PBEsol on HSE06 geometries gives the titanium–lanthanum complex (Ti_{Zr}–La_{Zr}) in m-zirconia (charge -2, spin 1/2, about C1 symmetry, nucleus: Zr with 7 O at 2.05 to 2.32 Å, 3.55 Å from the atom with the most spin) (remark: hardly checked against measurements for such a metal; the isotropic part lacks core polarization) a ⁹¹Zr dipolar hyperfine term T (A∥ = a_iso + 2T) of -0.44 MHz.